First-principles data

Compound & System & Functional & Remark & Core-level C 1s binding-energy shift (relative to C bonded to H and 2 C in gaseous benzotriazole, a mean over 4 such atoms) [eV] \\
\hline
clean (-111)-oriented monoclinic ZrO2 surface & C atom (bonded to H and 2 C; one of 4 alike) of intact adsorbed benzotriazole, 0.75 nm⁻² coverage & PBEsol ΔSCF on r2SCAN+rVV10 geometries & not checked against measurements & 0.14 \\